O dangling bond (backed by two Al) with F in place of the O near the interface of amorphous Al2O3 on monolayer MoS2, 2.1 angstroms inside the Al₂O₃ (amorphous) from interface 2
functional: r2SCAN+rVV10
remark: one site in one model; not checked against measurements
passivation reaction energy (negative if exothermic) exchanging atoms with F2 molecules and O2 molecules (Fermi level at mid-gap of monolayer MoS2): -2.75 eV